First-principles data

Compound, Space group, Functional, Result
La3Mg3Pt2In, P-62m, DFT (r2SCAN), minimum Mg–In interatomic distance 2.91 Å; minimum Mg–Pt interatomic distance 2.92 Å; minimum La–Pt interatomic distance 3.17 Å
Rh5Ir4Cu, P4/mmm, DFT (r2SCAN), minimum Rh–Cu interatomic distance 2.63 Å; minimum Rh–Ir interatomic distance 2.66 Å; NN Rh–Rh separation 2.70 Å
BaSc(AsO4)2, C2/m, DFT (r2SCAN), minimum As–O interatomic distance 1.67 Å; minimum Sc–O interatomic distance 2.08 Å; minimum Ba–O interatomic distance 2.79 Å
Pd4RhLa2Sb3, P-4m2, DFT (r2SCAN), minimum Pd–Sb interatomic distance 2.57 Å; minimum Rh–Pd interatomic distance 2.70 Å; minimum La–Pd interatomic distance 3.28 Å
Pd5La2P2, P4/mmm, DFT (r2SCAN), NN P–P separation 2.38 Å; minimum Pd–P interatomic distance 2.44 Å; minimum La–Pd interatomic distance 3.00 Å
ZnGeSe2, R3m, r²SCAN+rVV10, minimum Zn–Se interatomic distance 2.43 Å; minimum Ge–Se interatomic distance 2.63 Å
Bi2AcRb3Se6, C2/m, r²SCAN+rVV10, minimum Bi–Se interatomic distance 2.98 Å; minimum Ac–Se interatomic distance 3.10 Å; minimum Rb–Se interatomic distance 3.37 Å
Ba2Mg4Sn3Ge, P-4m2, DFT (r2SCAN), minimum Mg–Sn interatomic distance 2.83 Å; minimum Mg–Ge interatomic distance 2.86 Å; minimum Ba–Mg interatomic distance 3.70 Å
ScAg3Sb3Se8, R-3m, DFT (r2SCAN), minimum Sc–Se interatomic distance 2.75 Å; minimum Ag–Se interatomic distance 2.81 Å; minimum Sb–Se interatomic distance 2.85 Å
Au2PdMg, P4/mmm, DFT (r2SCAN), NN Au–Au separation 2.84 Å; minimum Mg–Pd interatomic distance 2.84 Å
La5ON4, Immm, DFT (r2SCAN), minimum La–N interatomic distance 2.54 Å; minimum La–O interatomic distance 2.63 Å
In3Ti2Zr4N3, C2/c, DFT (r2SCAN), minimum Ti–N interatomic distance 2.13 Å; minimum Zr–N interatomic distance 2.24 Å; NN In–In separation 3.05 Å